DFT results

[DFT-r2SCAN] Mg₅SiSb [P4/mmm], (112) surface plane: surface energy = 0.4 J/m2
[DFT (LDA)] Nd₂Ba₃F₁₂ [P-6] (remark: 4f levels left out): theoretical direct band gap = 6.97 eV, theoretical energy gap including spin-orbit interaction = 6.83 eV
[DFT-r2SCAN] HgAs₂ [P4₁2₁2], temperature: 300: max. principal κL (300 K, BTE, r2SCAN) = 0.62 W m⁻¹ K⁻¹, isotopically pure average lattice thermal conductivity at 300 K (r2SCAN, BTE) = 0.56 W m⁻¹ K⁻¹, τ_4ph⁻¹/τ_tot⁻¹ for heat-carrying modes (r2SCAN-BTE, T = 300 K) = 26.4 %, phonon mean-free-path at a normalised accumulated thermal conductivity of 0.5 at 300 K (Peierls–Boltzmann equation, r²SCAN) = 46.2 nm, κ_lat along the a axis at 300 K from the phonon Boltzmann equation in r2SCAN = 0.53 W m⁻¹ K⁻¹, lattice thermal cond. κ_latt ∥ b (T = 300 K, r2SCAN, Boltzmann eq.) = 0.53 W m⁻¹ K⁻¹
[DFT-r2SCAN] LiPr2FeO6 [P21/c] (remark: 4f levels left out): theoretical bandgap energy = 1.5 eV
[DFT-r2SCAN] FeZn₂₀Cu₁₅S₃₆ [P3m1], (0001) surface plane: surface energy = 0.5 J/m2
[DFT-r2SCAN] Al₂IrRu₂CoTi₂ [R3m]: total magnetic moment per atom = 0.0 μB per atom
[DFT-r2SCAN] In₄CaSe₇ [C2]: modulus of elasticity in shear = 9 GPa, elastic modulus = 25 GPa
[DFT-r2SCAN] YBa₂O₄ [I4/mmm]: largest local moment = 0.34 μB, spontaneous magnetization = 0.09 T, magnitude of the spin polarisation P at the Fermi energy = 29 %, energy by which FM order is favored over the best competing order = 6 meV per magnetic atom
[DFT-r2SCAN] CuBO₂ [I-42d]: total magnetic moment per atom = 0.0 μB per atom
[r²SCAN+U] Mo₂O₃ [P-31c]: mass density = 6.70 g/cm3, energy above the lowest-energy combination of other phases = 51 meV per atom
[r²SCAN+U] Mo₃CsO₈ [P-3m1]: total magnetic moment per atom = 0.0 μB per atom
[DFT-r2SCAN] Ga₄NiCu₉Li₂S₁₆ [P-42m]: K0 = 74 GPa